Calculated properties

clean TiN(100) surface, reaction [C2H6N]* + Ru(EtCp)(dmpd) → dmpd* + [C2H6N]Ru(EtCp) (Ru(EtCp)(dmpd) = (2,4-dimethylpentadienyl)(ethylcyclopentadienyl)ruthenium) at a full inhibitor layer of bis(dimethylamino)dimethylsilane (bound by SiMe2(NMe2)2 → SiC4H12N* + C2H6N*; 1.1 per nm²), in-plane cell area 1.78 nm² by r2SCAN+rVV10 (remark: not checked against measurements; a higher saddle may lie on the way; a structure isn't fully relaxed; from a constrained structure, not a true saddle; its electronic state is in doubt; the true top may be higher) → activation barrier (from the adsorbed state) 3.73 eV
H-terminated Si(111) with one H per top-layer Si atom, etch step (*Si)SiBr3 + Br(g) → *Si• + SiBr4(g) (Br• breaking the last Si-Si back bond), 1.15 nm² slab cell by r2SCAN+rVV10 (remark: this method missed its lab check on barriers; a barrierless path may exist; its electronic state is in doubt; semilocal DFT tends to lower or remove radicals' barriers) → activation barrier (from the adsorbed state) 0.39 eV, reverse barrier (from the adsorbed products) 1.35 eV, overall barrier (largest rise from any state to a later one, desorption included) 0.39 eV
clean Cu(111) surface, reaction BuSH → SBu* + H* (by S-H scission; BuSH = butanethiol), in-plane cell area 0.88 nm² by rev-vdW-DF2//r2SCAN+rVV10 (remark: r2SCAN+rVV10 missed its lab check on barriers) → activation barrier (from the adsorbed state) 0.47 eV, transition-state energy (relative to the separated reactants) -0.43 eV
(0001) surface of β-Si3N4 covered by 6.0 OH and 6.0 NH per nm², reaction O-H* + HfCl4 → O-HfCl3* + HCl (first ligand exchange), in-plane supercell area 1.50 nm² by r2SCAN+rVV10 (remark: this method missed its lab check on barriers; a lower path may exist) → activation barrier (from the adsorbed state) 1.13 eV, transition-state energy (relative to the separated reactants) 0.10 eV, reverse barrier (from an intermediate) 0.61 eV, overall barrier (largest rise from any state to a later one, desorption included) 1.30 eV
(0001)-oriented α-Al2O3 with a hydroxylated surface, 15.3 bridge-bonded OH per nm², reaction O-H* + O-Hf(OH)3* → (O)2Hf(OH)2* + H2O (condensation; following O-H* + HfCl4 → O-HfCl3* + HCl and then O-HfCl3* + H2O → O-HfCl2(OH)* + HCl and then O-HfCl2(OH)* + H2O → O-HfCl(OH)2* + HCl and then O-HfCl(OH)2* + H2O → O-Hf(OH)3* + HCl; the grafted Hf is bonded to one O and two OH of the surface), in-plane supercell area 1.37 nm² by r2SCAN+rVV10 (remark: not checked against measurements) → activation barrier 0.65 eV, reverse barrier (from the adsorbed products) 0.36 eV, overall barrier (largest rise from any state to a later one, desorption included) 1.72 eV
Cu2O(100) with 5.6 bridging OH/nm² (model of native copper oxide), reaction AlMe2(OiPr) → AlMe(OiPr)* + Me* (AlMe2(OiPr) = isopropoxodimethylaluminium), in-plane cell area 1.43 nm² by r2SCAN+rVV10 (remark: this method missed its lab check on barriers; includes a rearrangement of the surface) → activation barrier (from the adsorbed state) 1.08 eV
H-covered Si(001)-2×1, reaction SiHCl3(g) + H* → SiHCl2* + HCl(g) (exchange with a surface group; the two bonds swap partners) at a surface Ge atom next to Ge, 2.36 nm² cell by ωB97M-V//r2SCAN+rVV10 with a CCSD(T) cluster correction (remark: not checked against measurements) → activation barrier (from the adsorbed state) 2.05 eV, transition-state energy (relative to the separated reactants) 1.67 eV, reverse barrier (from the adsorbed products) 1.47 eV, overall barrier (largest rise from any state to a later one, desorption included) 2.05 eV
(100) surface of β-ZrF4, ligand transfer F* + AlCl2(CH3) → Cl* + AlFCl(CH3), which hands Cl to a top Zr atom (originally bonded to 6 F), 1.54 nm² slab cell by RPBE//r2SCAN+rVV10 (remark: r2SCAN+rVV10 missed its lab check on barriers; a higher saddle may lie on the way) → activation barrier (from the adsorbed state) 0.04 eV, transition-state energy (relative to the separated reactants) 0.07 eV, reverse barrier (from the adsorbed products) 0.10 eV, overall barrier (largest rise from any state to a later one, desorption included) 0.19 eV
α-quartz SiO2(0001) with 9.7 F per nm², etch step (*O)2SiF2 + ClF3(g) → (*O)SiF3 + *OClF2 (ClF3 breaking the Si-O back bond), 1.44 nm² slab cell by HSE06-D3(BJ)//r2SCAN+rVV10 (remark: r2SCAN+rVV10 missed its lab check on barriers; a lower path may exist) → activation barrier (from the adsorbed state) 1.62 eV, transition-state energy (relative to the separated reactants) 1.41 eV, overall barrier (largest rise from any state to a later one) 1.62 eV
(0001) face of 4H-SiC with a single OH on every outermost silicon, reaction O-H* + RuO4 → O-RuO3(OH)*, in-plane cell area 0.98 nm² by rev-vdW-DF2//r2SCAN+rVV10 (remark: r2SCAN+rVV10 missed its lab check on barriers; a higher saddle may lie on the way; an electron probably moves on adsorption; on the hexagonally stacked one of this polytype's two terraces; the path was followed in a higher electronic state) → activation barrier (from the adsorbed state) 1.42 eV
Al(111) clean surface, reaction Ru(dmbd)(CO)3 → Ru(dmbd)(CO)2* + CO* (dissociative adsorption; dmbd = 2,3-dimethylbutadiene), in-plane supercell area 1.10 nm² by rev-vdW-DF2//r2SCAN+rVV10 (remark: r2SCAN+rVV10 missed its lab check on barriers; a higher saddle may lie on the way) → activation barrier (from the adsorbed state) 0.50 eV, transition-state energy (relative to the separated reactants) 0.06 eV, reverse barrier 0.55 eV, overall barrier (largest rise from any state to a later one) 0.50 eV
HfO2(-111) (monoclinic, fluorinated surface, 18.3 F/nm²), ligand transfer F* + GeCl4 → Cl* + GeFCl3, which hands Cl to a top Hf atom (originally bonded to 5 F and 3 O), 1.31 nm² slab cell by HSE06-D3(BJ)//r2SCAN+rVV10 (remark: r2SCAN+rVV10 missed its lab check on barriers; the starting site has a lower form; the surface is metastable, as it has a lower form) → activation barrier (from the adsorbed state) 1.15 eV, transition-state energy (relative to the separated reactants) 0.54 eV, reverse barrier (from the adsorbed products) 0.45 eV
hydroxylated monoclinic ZrO2(-111), with 4.5 bridging OH per nm², reaction O-Hf(C5H5)(NMe2)2* + H2O → O-Hf(C5H5)(NMe2)(OH)* + HNMe2 (co-reactant's ligand exchange; following O-H* + HfCp(NMe2)3 → O-Hf(C5H5)(NMe2)2* + HNMe2; the grafted Hf is bonded to two O of the surface), 1.33 nm² cell by ωB97M-V//r2SCAN+rVV10 (remark: r2SCAN+rVV10 missed its lab check on barriers; a higher saddle may lie on the way; the barrier may be largely the molecule's release from another site) → activation barrier (from the adsorbed state) 0.82 eV, transition-state energy (relative to the separated reactants) -0.35 eV, reverse barrier (from the adsorbed products) 1.19 eV, overall barrier (largest rise from any state to a later one, desorption included) 1.08 eV
La2Si2O7 in the amorphous state, reaction Si-O + H2O → Si-OH + H-O of one molecule with one Si-O bond, local environment of one typical 1.64 Å bond: 4 O around the attacked Si, 1 Si and 2 La around the leaving O, whose remaining bonds make 95° and 118° with that bond by rev-vdW-DF2 on r2SCAN+rVV10 geometries (remark: barely checked against measurements; a learned potential made the glass; other bonds change too; probably about 0.2 eV too low, to judge by coupled cluster on molecules; the search is unsure in glasses with a metal; the highest of 3 saddles; includes the molecule's move from another atom, where it may react more easily; a higher saddle may lie on the way) → activation barrier (from the molecule's lowest state beside the bond) 1.34 eV
bare (110) face of InP, reaction H2O(g) → OH* + H* (dissociative adsorption; OH goes to the In atom and H to the P atom) at two top atoms that surface each other across a trough (bare In and bare P), A_cell = 1.47 nm² by r2SCAN+rVV10 (remark: this method missed its lab check on barriers) → activation barrier (from the adsorbed state) 0.88 eV, transition-state energy (relative to the separated reactants) -0.10 eV, reverse barrier 0.16 eV
W(110), with half a layer of O in threefold hollows (2×1), reaction aniline → C6H6N* + H* (by C-H scission, on the surface's metal atoms), 1.13 nm² cell by optB88-vdW//r2SCAN+rVV10 (remark: r2SCAN+rVV10 missed its lab check on barriers) → activation barrier (from the adsorbed state) 1.15 eV, transition-state energy (relative to the separated reactants) -0.15 eV